When hydrogen interstitial (H_i) in low-density amorphous InGaZnO$_4$, density 4.75 g/cc (mean over sites, Fermi level at the conduction band minimum, against ½H$_2$) is calculated with HSE06 (remark: a learned potential made the glass; not checked against measurements), the formation energy (charge +1) is -0.49 eV and the formation energy (charge -1, counting only the hydride at -1) is 0.67 eV.
When CHCHCHC(CH)CHC adsorbed on Ru(0001) precovered with 3.9 O per nm² (1.02 nm² cell) is calculated with rev-vdW-DF2 (remark: this method missed its lab check on clean surfaces; the layer rearranges into a higher form than its reference, and a lower one may exist), the formation energy (against CH4(g) and H2(g)) is 6.86 eV and the change in adsorption energy from the clean surface (positive if weaker) is 1.01 eV.
When the C(CH$_2$CH$_3$)CH$_2$CH$_2$CH$_2$CHCH ring adsorbed on Mo(110) is calculated with RPBE//rev-vdW-DF2 (remark: the same calculation in rev-vdW-DF2 missed its lab check), the formation energy (against CH4(g) and H2(g)) is 7.96 eV.